DFT results

formula & symmetry & functional & result \\
\hline
Cs2LiTiSb2 & Ibam & HSE06 & calculated band gap 1.3 eV \\
BaNi₂Zn₃ & Cmcm & r²SCAN & Ni–Zn nearest-neighbor distance 2.45 Å; Ba–Zn nearest-neighbor distance 3.21 Å \\
cubic Laves phase LaNi₂ & - & r²SCAN & imaginary part of the interband dielectric function at 3 eV 21; imaginary part of the interband dielectric function at 5 eV 8.3 \\
F₂O₃Os & P2₁/c & r2SCAN+rVV10 & average QTAIM charge of Os 3.01 e; average QTAIM charge of O -0.59 e; average QTAIM charge of F -0.63 e \\
C15 Ir₂Np & - & r²SCAN & reflectivity at 450 nm 60 %; reflectivity at 550 nm 61 %; reflectivity at 633 nm 66 %; reflectivity at 650 nm 66 % \\
CrFe₁₁Y & Imm2 & r²SCAN & K0 136 GPa \\
Ag₂AuS₄Sn & I-42m & r²SCAN & average QTAIM charge of Ag 0.47 e; average QTAIM charge of Au 0.27 e; average QTAIM charge of Sn 1.54 e; average QTAIM charge of S -0.68 e \\
Ag₄Pd₃ & Immm & r²SCAN & Pd–Ag nearest-neighbor distance 2.83 Å \\
C₁₀H₂I₂O₂S₂ & P2₁/c & r2SCAN+rVV10 & hole eff. mass (25° from a) 0.83 m_e; effective mass of holes in a direction inclined at 24° to [101] 1.8 m_e; b-axis hole effective mass 15 m_e \\
K2LiVF6 & Fm-3m & HSE06 & calculated smallest direct band-gap energy Eg,dir 3.66 eV \\
AgNa₂O₄Pd & P2/m & r²SCAN & volume 12 Å^3/atom \\
NiO₆V₂ & C2/m & r2SCAN+U & average QTAIM charge of Ni 1.44 e; average QTAIM charge of V 2.33 e; average QTAIM charge of O -1.02 e \\